DFT results

formula & space group & functional & result \\
\hline
Rb2K2HClBr2 & P2/m & DFT-HSE06 & average distance between Rb and its 6 nearest neighbours 3.296 angstrom \\
Rb2K2AuBr2Cl & P2/m & DFT-r2SCAN & average distance between Rb and its 6 nearest neighbours 3.359 angstrom; average distance between K and its 6 nearest neighbours 3.358 angstrom \\